Calculated properties

formula  symmetry  functional  states at the Fermi level [per eV per atom]
SrPd₆Al₁₂  R3̄m  r2SCAN meta-GGA  0.19
HfPd₂Pt  Cmcm  r2SCAN meta-GGA  0.25
La₂Ru₂Sn₂N  C2/m  r2SCAN meta-GGA  0.51
NiRh₂Pt₉  P4/mmm  r2SCAN meta-GGA  1.19
LaCo₄Ga  P6/mmm  r2SCAN meta-GGA  0.71
CoFeSe₄  P2₁/c  r2SCAN meta-GGA  0.28
Er₁₀Ru₁₀C₁₉  Cm  r2SCAN meta-GGA  0.34
La₂FeGe₂  C2/m  r2SCAN meta-GGA  0.35
SrRhSi₃  I4mm  r2SCAN meta-GGA  0.34
Ag₂CuTe₂S₆  C2/m  r2SCAN meta-GGA  0.29
Co₂Ir₃  R3̄m  r2SCAN meta-GGA  0.99
La₃IrSn₂  Pnma  r2SCAN meta-GGA  0.20